Calculations on monoclinic S3 Te1 Tl1 in No. 12 with r2SCAN+rVV10 yield an energy separation between the two highest valence bands of 0.56 eV.
With r2SCAN+rVV10, we obtain for orthorhombic Ba5 In2 P6 in No. 55 an energy separation between the two highest valence bands of 0.00 eV.
Calculations on rhombohedral O4 Pa2 S1 in No. 166 with r2SCAN meta-GGA yield an energy separation between the two highest valence bands of 0.00 eV.
Calculations on monoclinic Ag1 B1 Se2 in No. 8 with r2SCAN+rVV10 yield an energy separation between the two highest valence bands of 0.23 eV.
Calculations on cubic Al3 Nd1 O8 Pb2 in No. 224 with r2SCAN meta-GGA yield an energy separation between the two highest valence bands of 0.00 eV.
With r2SCAN meta-GGA, we obtain for MgSnGeO5 in C2/c an energy separation between the two highest valence bands of 0.18 eV.
Calculations on trigonal Ag1 I1 O6 Pt1 in No. 163 with r2SCAN meta-GGA yield an energy separation between the two highest valence bands of 0.00 eV.
Calculations on monoclinic Au2 F7 Rb1 in No. 15 with r2SCAN meta-GGA yield an energy separation between the two highest valence bands of 0.11 eV.